Computed values

spinel CdIn2O4 (space group Fd-3m)
functional: PBEsol
longitudinal acoustic velocity (polycrystalline average): 5.315 km/s
S-wave velocity of the polycrystalline material: 2.483 km/s
Debye temperature ΘD from the average sound velocity: 344.1 K

Cu2Ge2La (space group I4/mmm), Zn_{Ge} defect, substituted fraction x = 1/10
functional: PBE
near-Fermi-level density of states (DOS, window half-width ≈ 0.4 eV): 0.335 states/eV per atom

zinc-blende GaP (space group F-43m), (110) surface, 7.8 Å film
functional: WC
calculated lowest direct band-gap energy E_dir: 1.892 eV
lab value: bulk GaP (F-43m): smallest direct gap = 2.74 eV (gap at the Γ point)

CMoTi (space group P3m1)
functional: SevenNet-0 (machine-learned potential)
bulk modulus K: 202 GPa